First-principles data

the InGa₂PAs₂ (1 0 0) surface [Imm2] (film 4.1 angstroms in thickness) was studied in DFT-PBEsol, where its surface energy σ equals 0.6 J m⁻².

the InGa₂P₂Sb (1 0 0) surface [I-4m2] (film 4.1 angstroms in thickness) was studied in DFT-PBEsol, where its surface energy σ equals 0.5 J m⁻².

the NbNiAl₂ (1 0 0) surface [I-4m2] (film 5.7 angstroms in thickness) was studied in DFT-PBE (remark: doubtful: it includes the strain energy of another functional's geometry), where its surface energy σ equals 1.9 J m⁻².

the Co₂ZrSi₂ (1 0 0) surface [I4/mmm] (film 7.4 angstroms in thickness) was studied in PET-OMat-S (machine-learned potential), where its surface energy σ equals 2.4 J m⁻².

Within MACE-MPA-0 (machine-learned potential), the orthorhombic chromium monoboride (0 0 1) surface (film 4.4 angstroms in thickness) is found to have a surface energy σ of 3.7 J m⁻².

the L11 NiCu (11-20) surface [R-3m] (film 6.3 angstroms in thickness) was studied in EAM (force field), where its surface energy σ equals 2.8 J m⁻².

Within PET-OMat-S (machine-learned potential), the (100) surface of In2GaN3 [Cmc21] (10.4 Å film) is found to have a surface energy σ of 1.4 J m⁻².

the Pd₃Zn (0001) surface [P6₃/mmc] (film 4.5 angstroms in thickness) was studied in DFT-PBE, where its surface energy σ equals 1.2 J m⁻².

Within DFT-PBE, the (010) surface of SrCl2 [Pnnm] (10.0 Å film) (remark: doubtful: it includes the strain energy of another functional's geometry) is found to have a surface energy σ of 0.2 J m⁻².

Within DFT-r2SCAN, the (11-20) surface of ThAg2 [P6/mmm] (4.8 Å film) is found to have a surface energy σ of 1.3 J m⁻².

the CSi₂ (11-20) surface [P3m1] (film 8.0 angstroms in thickness) was studied in Tersoff (force field), where its surface energy σ equals 1.4 J m⁻².

The (111) surface of Co [Fm-3m] (10.2 Å film) was studied in DFT-PBE, where its surface energy σ equals 2.1 J m⁻². When Co (Fm-3m) is measured, the mean surface energy is 1.95 J/m² (solid-vapour, near melting point).

A (0 0 1)-oriented surface of vanadium(IV) oxide(R) (film 5.6 angstroms in thickness) was studied in PET-OMat-S (machine-learned potential), where its surface energy σ equals 1.2 J m⁻².

the Pd₄ZnAl (1 0 0) surface [Pmn2₁] (film 6.1 angstroms in thickness) was studied in DFT-PBEsol, where its surface energy σ equals 1.8 J m⁻².

Within WC, the Mg₃STe₂ (11-20) surface [P-3m1] (film 8.0 angstroms in thickness) (remark: doubtful: it includes the strain energy of another functional's geometry) is found to have a surface energy σ of 0.6 J m⁻².

Within CHGNet 0.3.0 (machine-learned potential), the antiferrodistortive strontium titanium trioxide (1 0 0) surface (film 8.3 angstroms in thickness) is found to have a surface energy σ of 0.8 J m⁻².